DFT results

* a-HfO₂ with a surface OH coverage of 6.7 per nm², reaction [CH3S]* + HfCl4 → Cl* + [CH3S]HfCl3 at a full inhibitor layer of methanethiol (bound by MeSH + OH* → CH3S* + H2O; 3.3 per nm²), less one molecule per cell,, 1.19 nm² cell, gas at 10 Pa: transition-state theory on rev-vdW-DF2//r2SCAN+rVV10 (remark: not checked against measurements; from a constrained structure, not a true saddle; in the adsorbed product the ligand only bridges to the surface; one patch of a glass that a learned potential made; the true top may be higher; with estimated vibrations) log10(k_−1/s⁻¹) for the reverse step at 250 °C 6.9
* a-SiO₂ with a surface OH coverage of 4.1 per nm², reaction O-[C3H9Si]* + TiI4 → O-TiI3* + [C3H9Si]I at a full inhibitor layer of (dimethylamino)trimethylsilane (bound by SiMe3(NMe2) + H* → SiC3H9* + C2H7N; 2.8 per nm²), 1.45 nm² cell: r2SCAN+rVV10 (remark: one patch of a glass that a learned potential made; the slab has a lower form) Bader charge of the reacting O atom at the transition state -1.53 e, Bader charge of the reacting Si atom at the transition state 2.75 e, Bader charge of the reacting Ti atom at the transition state 1.79 e, Bader charge of the reacting I atom at the transition state -0.46 e
* clean (100) surface of TiN, H2 adsorbed on a full inhibitor layer of HCOOH (bound by HCOOH → CHO2* + ½ H2; 5.6 per nm²), 1.78 nm² cell: rev-vdW-DF2//r2SCAN+rVV10 (remark: r2SCAN+rVV10 missed its lab check on layers' densities and losses) adsorption energy of the intact molecule, negative when bound -0.09 eV
* bare W(110), reaction Hf(MeCp)2Me(OMe) → Hf(MeCp)2(OMe)* + Me* (Hf(MeCp)2Me(OMe) = methoxo(methyl)bis(methylcyclopentadienyl)hafnium) at a full inhibitor layer of butanethiol (bound by BuSH → C4H9S* + ½ H2; 6.1 per nm²), 1.48 nm² cell, gas at 10 Pa: transition-state theory on r2SCAN+rVV10 (remark: not checked against measurements; from a constrained structure, not a true saddle; with estimated vibrations) log10 of the first-order pre-exponential factor for reaction of the adsorbed species in s⁻¹ at 250 °C 9.7, log10 of the rate constant from the adsorbed state in s⁻¹ at 250 °C -62.8
* Ru(0001), with a full layer of H in fcc hollows, inhibitor layer of butanethiol (bound by BuSH → C4H9S* + ½ H2), 1.57 nm² cell: RPBE//r2SCAN+rVV10 (remark: r2SCAN+rVV10 missed its lab check on layers' densities and losses; this layer may not form) incremental reaction energy per molecule from 0 to 0.6 molecules per nm² 0.62 eV
* clean Cu(110), reaction [C6H6N]* + MoCl5 → Cl* + [C6H6N]MoCl4* at a full inhibitor layer of aniline (bound by aniline → C6H6N* + ½ H2; 3.7 per nm²), 1.08 nm² cell: r2SCAN+rVV10 (remark: not checked against measurements) energy of the adsorbed products relative to the separated reactants -1.60 eV